* FeSbO₄ (space group Cmmm), neutral O vacancy (V_{O}) (next to 2 Fe and 1 Sb), 24-atom cell: PBEsol (remark: doubtful) net spin magnetisation per cell 0.000 Bohr magnetons
* ScIn₂GaO₆ (space group R3), Ga-site Pb (Pb_{Ga}), 1 in 4: MACE-MPA-0 (machine-learned potential) substitution energy E_sub 2.9 eV